Simulation summary

1. the aqueous cleavage of the Si-O bond of Si(OSiH3)(OH)2-OH (a cluster model of SiO2) by two HF, 3 further explicit waters, etchant at 1 mol/L, its parts already together, associative path: PBE0-D3(BJ)/SMD//B3LYP-D4 (remark: this method missed its lab check; the change with temperature is unreliable) lg(k/s⁻¹) per bond from Eyring theory at 80 °C and c(preassociated etchant) = 1 mol/L 2.1
2. intermediate in the gas-phase ligand-exchange reaction RhCl(PF₃)₂ + SiH(CH₃)₃ → RhH(PF₃)₂ + SiCl(CH₃)₃, singlet, containing the reactant's Rh–Cl bond and the product's Rh–H bond but no other reacting bond: PBE0-D3(BJ)//ωB97X-D3(BJ) (remark: not checked against measurements) enthalpy at 298 K with respect to the infinitely separated reactants -100.4 kJ mol⁻¹
3. gas-phase ligand exchange Pt(MeCp)(CH3)3 + Al(CH3)3 → Pt(CH3)4 + Al(MeCp)(CH3)2: ωB97X-D3(BJ) 298 K reaction entropy at 1 bar 11.3 J/(mol K)
4. iron disilicide [P4/mmm], randomly distributed Si_Fe substitutional defects, 19% Fe-site defects, equivalent to 6.2 in every 100 lattice sites, spins initialized ferromagnetically: r2SCAN on PBEsol geometries (remark: some moments ended antiparallel, which may not be the lowest order; a cell changed shape, which a film might not allow; this functional tends to overestimate metals' moments) mean absolute local magnetic moment 0.14 μB, largest local magnetic moment magnitude 1.03 μB
5. fluorinated (110) face of rutile-phase SnO₂ carrying 9.3 fluorine atoms per square nanometer, reaction Sn* + 4 F* + 3 HI(g) → Sn vacancy + SnFI3(g) + 3 HF(g) at a top Sn atom (originally bonded to 5 O and 1 F), 1.29 nm² slab cell: HSE06-D3(BJ)//r2SCAN+rVV10 (remark: r2SCAN+rVV10 missed its lab check on which materials etch; sensitive to the slab's thickness) overall reaction energy, normalised to the number of atoms removed 3.36 eV
6. regular C-C bond with added F near the interface of SiO₂ on the polar faces of 4H-SiC (model 4), 1.1 Å into the 4H-SiC from its (0001) silicon-face interface with SiO₂ (interface 1): r2SCAN (remark: one site in one model; the passivant doesn't stay bonded at the defect; its depth differs with its charge; not checked against measurements) binding energy (bound if positive) versus interstitial F at a depth of 7.2 Å in 4H-SiC, Fermi energy at mid-gap of 4H-SiC 2.84 eV, F trapping energy relative to the F interstitial 7.2 Å into 4H-SiC (positive = bound), E_F = E_C of 4H-SiC 2.84 eV
7. beta-gallium oxide, Fe–Mg complex (Fe_{Ga}–Mg_{Ga}), most stable configuration of each charge state: r2SCAN (remark: not checked against measurements) trap level E_t − E_v (0/-) 1.01 eV, shift per unit pressure of the (0/-1) defect level measured from the valence band edge, E_T − E_V 20 meV/GPa, pressure coefficient of E_C − ε(0/-1) 25 meV/GPa
8. sulfur substituting for aluminum at the coincidence interface of NiAl(110) with N-terminated wurtzite-type AlN(0001̄), areal solute density 1/0.93 nm⁻², commensurate 8:11 surface cells, θ = 12.4°, ε(AlN) = 3.7%, -2.7%: r2SCAN (remark: this method missed its lab check; an idealized interface, with no sites tried inside the AlN; a lower, rearranged form isn't counted; the conductor would break within itself first) ΔW_sep per solute atom (Rice-Wang), solute on the NiAl fracture surface, negative for embrittlement -1.15 eV, change in ideal work of separation per unit area on solute segregation, solute remaining on the NiAl surface -0.20 J/m2
9. reaction Al(iPr-amd)(CH3)2* → Al(CH3)2* + iPr-amd* on Al/Cu-terminated η2-CuAl(001) (axes b < c < a), iPr-amd: N,N'-diisopropylacetamidinate: optB88-vdW//rev-vdW-DF2 (remark: this method puts whole depositions too far uphill) reaction energy relative to isolated adsorbed species, without coadsorbate interactions -0.30 eV
10. amorphous In-Ga-O with In:Ga = 2:1, In atom (neighbours O at 2.06, 2.11, 2.17 and 2.24 Å; H at 1.88 Å; nearest metal Ga at 3.22 Å; 1.88 Å from the defect) at an O vacancy holding two H (charge 0; as two H on metals; the missing O was bonded to 4 In; nearest metals In at 2.2 Å, In at 2.2 Å, In at 2.3 Å, In at 2.4 Å and Ga at 3.7 Å): LAK ΔSCF on r2SCAN geometries (remark: not checked against measurements; a learned potential made the glass) XPS chemical shift ΔE_b of the In 3d level relative to its mean in the defect-free film -0.17 eV
11. gas-phase ion-pair formation e⁻ + RuH(hfac)(CO)2 → RuH(hfac)(CO)⁻ + CO⁺ + e⁻, hfac: hexafluoroacetylacetonato: B2GP-PLYP-D3(BJ)//ωB97X-D3(BJ) (remark: not checked against measurements) 0 K thermochemical threshold energy 14.00 eV
12. Sc–N bond cleavage in Sc(OH)F(H₂O)-NHSc(OH)₂(H₂O) (a cluster model of ScN) by F⁻ in aqueous solution, plus 3 explicit H2O, etchant conc. 1 M, route beginning with attachment of the incoming group to the metal: ωB97M-V/SMD//B3LYP-D4 (remark: this method missed its lab check; includes the metal's uptake of water; the metal may hold too few waters; forms with a further bridge, which can be much lower, were left out) electronic energy change on forming the reactant complex from the isolated reactants -158.1 kJ mol⁻¹, electronic energy ΔE of the first TS (formation of the scandium-fluorine bond) with the isolated reactants as zero -130.6 kJ mol⁻¹, electronic energy of the uncleaved intermediate with a new non-water group attached to the metal, relative to the sum of the isolated reactant energies -181.0 kJ mol⁻¹, electronic energy of TS2 (Sc-N bond cleavage and H transfer) relative to the separated reactants -125.2 kJ mol⁻¹, electronic energy of the product complex relative to the isolated reactants -230.7 kJ mol⁻¹
13. (NH₂ + H)/Si(100)-(2×1) with one pair on every dimer and all pairs oriented alike along the row, band of the umbrella of CH3 bonded to N (3 modes per cell) at the reacting site after the step N-H* + Hf(NEtMe)4 → N-Hf(NEtMe)3* + HNEtMe, 1.2 nm² per periodic cell: PBEsol (remark: not checked against measurements; the product may have lower forms) infrared intensity per cell for polarization perpendicular to the surface 1.9 km/mol
14. a-Ga-Sn-Zn-O (Ga:Sn:Zn = 1:2:4) containing an H_i defect, charge: 0, H–Zn bond: 1.81 Å, nearest O to H: 2.33 Å: r2SCAN (remark: a learned potential made the glass) Bader atomic charge of H -0.09 e
15. BAs (F-43m) with 6.25% of the B atoms replaced by Mg (2.3×10²¹ cm⁻³), neutral dopants arranged periodically, fixed undoped r2SCAN cell, without spin-orbit interaction: LAK on r2SCAN geometries (remark: not checked against measurements; the mass is rough, as the band is strongly mixed) Fermi velocity relative to that of the undoped band, corrected for supercell zone folding 0.87
16. CH2 adsorbed on Mo(110) precovered with 1.7 C6H6 per nm², 1.75 nm² cell: rev-vdW-DF2 minimum bond length from adsorbed-species carbon to surface molybdenum 2.19 Å, minimum bond length from adsorbed-species hydrogen to surface molybdenum 2.00 Å, largest C-H bond length inside the adsorbate 1.17 Å
17. alpha-alumina, Be substitutional on Al (Be_{Al}), charge +2, spin 3/2, about C3 symmetry, nucleus: Al with 6 O at 1.83 to 2.00 Å, 1.9 Å from the atom with the most spin, mean of 3 alike: HSE06 aluminum-27 nuclear quadrupole coupling eQV_zz/h -2.60 MHz, η_Q 0.05, atomic spin population (Voronoi partitioning) -0.008 electrons, s contribution to the site's PAW-sphere spin magnetisation -0.003 electrons, p contribution to the site's PAW-sphere spin magnetisation -0.005 electrons, d-projected spin magnetization within the atom's PAW sphere -0.001 electrons
18. HZO [Pc], C–Si complex (C_{O}–Si_{Hf}), polar orthorhombic phase, Hf and Zr in alternate (001) planes, charge -1, spin 1/2, on the O site with 2 Hf and 2 Zr at a mean 2.19 Å, about C1 symmetry, nucleus: Si with 3 O at 1.67 to 1.74 Å and 1 C at 1.87 Å, part of the defect, 1.87 Å from the atom with the most spin: HSE06 (remark: this charge is never the stable one) atomic spin population (Voronoi partitioning) 0.001 electrons, s contribution to the site's PAW-sphere spin magnetisation -0.005 electrons, p contribution to the site's PAW-sphere spin magnetisation -0.005 electrons, d-projected spin magnetization within the atom's PAW sphere 0.004 electrons
19. clean RuAl(110), ordered monolayer of the phosphonic acid C12H24F3O3P (R-PO(OH)2 → RPO3H* + ½ H2, R = 12,12,12-trifluorododecyl), packing density 3.99 molecules/nm², 1 per supercell: BEEF-vdW on rev-vdW-DF2 geometries (remark: this kind of calculation missed its lab check; r2SCAN+rVV10's magnetism here may be an artefact; such changes were mostly too negative) ΔΦ -0.07 eV
20. Rh₂Si [Pnma], cleavage along the (001) plane, Co₂Si-type, b < a < c, cleaved between atomic layers 0.80 Å apart, both faces Rh-terminated: r2SCAN (remark: r2SCAN probably overstates the clean faces' magnetism) rigid-body separation energy E_sep at a crack opening of 1.05 Å 2.530 J/m2, rigid-body separation energy E_sep at a crack opening of 1.4 Å 3.244 J/m2, rigid-body separation energy E_sep at a crack opening of 1.9 Å 3.936 J/m2, rigid-body separation energy E_sep at a crack opening of 2.6 Å 4.427 J/m2, rigid-body separation energy E_sep at a crack opening of 3.6 Å 4.677 J/m2, unrelaxed cleavage energy at full separation 4.761 J/m2
21. gaseous ScEt2(NH2)⁺, doublet, cation of: amidodiethylscandium: ωB97X-D3(BJ) zero-point vibrational energy 4.068 eV
22. OH-terminated α-cristobalite SiO₂(101) with 4.9 single Si-OH groups per nm², band of the antisymmetric Sn-O stretch of OH bonded to Sn (one mode per cell) at the reacting site before the step Sn-O-H* + HfCl4 → Sn-O-HfCl3* + HCl (earlier: SnCl4 binds at O-H and loses Cl as HCl, then H2O replaces the grafted group's Cl with OH, releasing HCl (three times)), 1.6 nm² per periodic cell: PBEsol (remark: such values missed their lab check in r2SCAN+rVV10) harmonic frequency ω 574 cm-1
23. clean Si-Co-Si trilayer-terminated CoSi₂(111), W atom (bonded to 5 Cl, and to Co and 2 Si of the surface) of intact adsorbed WCl5, at a coverage of 0.91/nm²: PBEsol ΔSCF on r2SCAN+rVV10 geometries (remark: its lab check passed, but had no case like this; may be in another magnetic state; its calibration, in a metal, may not carry over; at best metastable, as a reacted form is lower; less sure for a transition metal in a compound) binding energy of the W 4f7/2 photoemission line (zero at the Fermi level, calibrated using one measured line) 32.02 eV
24. bare rutile TiO2(110), ordered monolayer of the carboxylic acid C19H38O2 (R-COOH → RCOO* + H*, R = octadecyl, H* on a surface anion), 2.61 molecules per nm², 1 per cell: optB88-vdW on rev-vdW-DF2 geometries (remark: not checked against measurements; sensitive to the slab's thickness) ΔE_rxn per molecule (vs uncoated surface + gas, negative if favourable) -3.79 eV
25. TiSi2 [Cmcm], B trapped at a vacancy of Si, the lowest of the inequivalent Si sites, B next to 2 Si and 6 Ti: r2SCAN (remark: rough, from a coarse k-mesh) Ω_rel -7.1 Å³
26. amorphous In-Zn oxide (In:Zn = 1:2), 48 Zn atoms, defect-free, quenched sample 6: r2SCAN (remark: such values missed their lab check; a learned potential made the glass) mean absolute ⁶⁷Zn quadrupolar coupling constant C_Q over all sites 19.3 MHz, average magnitude of C_Q(⁶⁷Zn) for the 42 Zn atoms bonded to 4 O 19.9 MHz, average magnitude of C_Q(⁶⁷Zn) for the 6 Zn atoms bonded to 5 O 15.0 MHz
27. zirconium diboride [P6/mmm], Sc substitutional on Zr (Sc_{Zr}), rich limits from the elemental reference phases or the onset of spontaneous vacancy formation, neglecting secondary compound phases: r2SCAN (remark: not checked against measurements; may not be converged with the cell's size) heat of solution of bulk scandium at the Zr-rich limit 0.02 eV, heat of solution of bulk scandium at the B-rich limit -3.18 eV
28. H/Ge(110) at a coverage of one H on every top-layer Ge atom, etch step (*Ge)(*GeH)2GeF + HF(g) → (*GeH)2GeF2 + *GeH (HF breaking the Ge-Ge back bond), A_cell = 1.36 nm²: r2SCAN+rVV10 vibrational zero-point correction to ΔE‡ with respect to the pre-reaction adsorption complex -0.08 eV, zero-point energy correction to the TS energy with respect to the isolated reactants -0.01 eV, ZPE correction to the reactant adsorption energy 0.07 eV, ΔZPE of reaction, from isolated reactants to product 0.00 eV
29. monoclinic HfO₂ (1̄11) surface after fluorination (18.3 × 10¹⁴ F atoms/cm²), Cl atom (bonded to Ti; one of 3 alike) of intact adsorbed TiCl4, at a coverage of 0.76/nm²: r2SCAN on r2SCAN+rVV10 geometries (remark: the surface is metastable, as it has a lower form; partly dissociated, with a bond stretched by over 18%; a bond of the surface opens) ground-state q_Bader(Cl) -0.45 e, Bader charge on core-ionised Cl, counting the hole's positive charge 0.14 e, Bader electron gain ΔN of the adsorbate in response to core ionization (overestimates the transferred charge) 0.15, range of initial-state Cl 2p3/2 core-level shifts among like atoms (max − min) 0.13 eV
30. rhombohedral perovskite lanthanum aluminate, Ru interstitial migration, path: the lowest for long-range travel, charge +1: r2SCAN (remark: rough, as the host's stress is far from linear; a rival form or path lies close; the supercell may bias an open shell's anisotropy; an unconfirmed saddle; depends on the cell's size; not checked against measurements) lowest principal value of the elastic dipole difference, saddle point minus orientation-averaged ground state (positive = expansive) -7.2 eV, intermediate principal value of the saddle-point elastic dipole tensor relative to the orientation-averaged ground state (positive = expansive) 8.9 eV, largest principal value of the saddle-point elastic dipole tensor relative to the orientationally averaged ground-state dipole tensor (positive for lattice expansion) 16.6 eV
31. Al₄Sb₃As [P4̄3m], Au interstitial defect (Auᵢ), atomically ordered alloy, growth limit most favourable to defect formation, gold chemical potential of -0.42 eV measured from the element: r2SCAN+rVV10 with HSE06 band edges (remark: a lower state may be missing; not checked against measurements) formation energy E_f of the defect with charge +1 for a Fermi level at the top of the valence band 1.06 eV, formation energy E_f of the defect with charge -1 for a Fermi level at the top of the valence band 3.16 eV
32. reaction N2H4* → 2 NH2* on Ru(0001) precovered with 2.9 tmm per nm², 1.02 nm² cell, tmm: trimethylenemethane: harmonic transition-state theory on r2SCAN+rVV10//rev-vdW-DF2 (remark: the same calculation in rev-vdW-DF2 missed its lab check on clean surfaces' barriers) log10 of the forward rate constant in s⁻¹ at 200 °C 9.1, log10 of the forward rate constant in s⁻¹ at 300 °C 9.9, log10 of the forward rate constant in s⁻¹ at 400 °C 10.4, log10 k_b (s⁻¹ per site, unit coverages) at 300 °C -7.8